First-principles data

Task: estimate the r²SCAN+rVV10 result for a (210) slab of tetragonal NbOBr3 (space group No. 113).
Answer: E_surf 0.14 J/m²

Task: estimate the r²SCAN result for a (0001) slab of trigonal GaTe (space group No. 164).
Answer: E_surf 0.03 J/m²

Task: estimate the r²SCAN result for a (100) slab of cubic Mg2Cu3Be (space group No. 212).
Answer: E_surf 1.54 J/m²

Task: estimate the r²SCAN result for a (31-1) slab of monoclinic GaAl2N3 (space group No. 9).
Answer: E_surf 2.24 J/m²

Q: What does r²SCAN+rVV10 give for a (41-50) slab of rhombohedral Tl4ZrTe4 (space group No. 148)?
A: The E_surf is 0.25 J/m².

Task: estimate the r²SCAN result for a (112) slab of tetragonal La2MoO6 (space group No. 142).
Answer: E_surf 0.70 J/m²

Q: What does r²SCAN+D4 give for a (001) slab of triclinic Ti2Sb3S4 (space group No. 2)?
A: The E_surf is 0.15 J/m².

Q: What does r²SCAN give for a (510) slab of orthorhombic YMgO (space group No. 64)?
A: The E_surf is 0.98 J/m².

Q: What does r²SCAN+rVV10 give for a (021) slab of monoclinic ZnSnSbP (space group No. 9)?
A: The E_surf is 0.68 J/m².

Q: What does r²SCAN give for a (210) slab of cubic PbSi3C4 (space group No. 215) (remark: may be polar)?
A: The E_surf is 1.91 J/m².

Task: estimate the r²SCAN+rVV10 result for the (31-1) surface of PbBiMn2AlO8 (space group Cm).
Answer: E_surf 0.99 J/m²

Task: estimate the r²SCAN result for a (0001) slab of trigonal B6O3N4 (space group No. 157) (same facet, different termination).
Answer: E_surf 0.06 J/m²

Task: estimate the r²SCAN+rVV10 result for a (3-1-21) slab of rhombohedral PtTe6 (space group No. 148).
Answer: E_surf 0.39 J/m²

Task: estimate the r²SCAN result for the (10-11) surface of CoNi2 (space group P63/mmc).
Answer: E_surf 2.38 J/m²

Q: What does r²SCAN give for the (111) surface of Mo9Zn7Al20 (space group C2/m)?
A: The E_surf is 1.97 J/m².

Q: What does r²SCAN give for the (001) surface of Mg2As2O7 (space group C2)?
A: The E_surf is 1.03 J/m².